When polar orthorhombic (Pca21) HfO2 with Ho on 6.25% of the cation sites and compensating vacancies on 1.56% of the O sites (stress-free, one quasi-random Hf30Ho2O63 cell) is calculated with r2SCAN (remark: not checked against measurements), the a is 5.262 Å, the unit-cell dimension along the b axis is 5.045 Å and the c is 5.088 Å.